Simulation summary

At the r2SCAN+rVV10 level, wurtzite CdS shows an E_f of -0.79 eV/atom. As measured, CdS (P63mc) has a formation enthalpy of -155 kJ/mol (298 K).
According to r2SCAN+rVV10, Ta4PdCs6Cl4F24 (P-1, triclinic) has an E_f of -3.22 eV/atom.
At the DFT-PBEsol level, VTiO4 (Cmmm, orthorhombic) shows an E_f of -2.74 eV/atom.
At the DFT-r2SCAN level, geikielite (TiMgO3) (R-3, rhombohedral) shows an E_f of -3.24 eV/atom. In experiments on it, the formation enthalpy is -1576.2 kJ/mol, or -3.2672 eV/atom.
According to DFT-PBEsol, AlMn2B2 MAB phase has an E_f of -0.51 eV/atom.
At the DFT-r2SCAN level, AlCo8Ta7Ge8 (F-43m, cubic) shows an E_f of -0.39 eV/atom.
According to DFT-r2SCAN, Ga2LiGe2 (P3m1, trigonal) has an E_f of -0.15 eV/atom.
At the HSE06+D3 level, SbSiTe3 (C2/m) shows an E_f of -0.11 eV/atom.